Computed values

amorphous phase of InGaZnO4 (270 K/ps quench), Ga atom (bonded to 4 O; 3.96 Å from the defect) at interstitial H (charge -1; as a hydroxyl; nearest metals Zn at 2.5 Å, Ga at 2.8 Å, In at 2.9 Å, Zn at 3.0 Å and Ga at 3.1 Å); DFT-r2SCAN (remark: not checked against measurements; a learned potential made the glass; metals trap two of the electrons, and in HSE06 such forms are almost never as stable as charge +1; includes a lasting rearrangement of the glass; without the cell's charged background, about 0.2 eV higher per unit of positive charge; with the core hole its sign may differ); initial-state Ga 1s core-level binding energy shift relative to the Ga average in the defect-free film: -0.42 eV; change in the atom's initial-state Ga 1s binding energy on introducing the defect: -0.20 eV